Calculated properties

compound & space group & case & functional & remark & substitution energy [eV] \\
\hline
GeN$_4$Si$_2$ & Pm & Ce at the Si position (site 1 of 4), 1 in 8 & PW91 & doubtful: it includes the strain energy of another functional's geometry & 2.7 \\